First-principles data

tetragonal In1 Mg2 Na1 Se4 [I4̄2m], indium-site lead, 1-in-5 replacement by HSE06 hybrid DFT => calculated largest E_g near the Fermi energy 1.171 eV, calculated HOMO-LUMO gap 0.707 eV, total magnetization of the cell 1 μ_B, maximum local spin moment 0.149 μ_B
orthorhombic Ag3 W5 [Immm] by PET-OMat-S (machine-learned potential) (remark: without LO-TO splitting) => highest Γ-point phonon frequency 203 1/cm
tetragonal Cl4 K1 Tl1 (0 0 1) [I4₁/a], 15.1-Å-thick slab by PBEsol+D3(BJ) => calculated band-gap energy 2.5 eV
tetragonal Al4 As3 Ga1 Sb2 (1 0 0) [I4̄m2], 4.2-Å-thick slab by r2SCAN meta-GGA => ionization energy 5.3 eV
tetragonal As1 La1 Pt1 (1 1 0) [I4₁md], 5.9-Å-thick slab by r2SCAN+SOC (remark: doubtful: it includes the strain energy of another functional's geometry) => E_surf 1.0 J m-2
tetragonal Ag5 F8 In1 [I4̄], neutral interstitial oxygen atom, cell size N_atoms = 28 by WC => total magnetization of the cell 2.062 μ_B, maximum local spin moment 0.760 μ_B
tetragonal Ba2 Ga1 Nb1 O6 [P4/mmm], oxygen-site fluorine (next to 1 Ga and 1 Nb), 1-in-24 replacement by HSE06 hybrid DFT (remark: doubtful: the k-mesh, or the interpolation on it, may be too coarse) => calculated largest E_g near the Fermi energy 1.701 eV, total magnetization of the cell 0.500 μ_B, maximum local spin moment 0.132 μ_B
orthorhombic K3 Nb1 Se2 Te2 [Fmm2] by r2SCAN meta-GGA => calculated band-gap energy 1.5 eV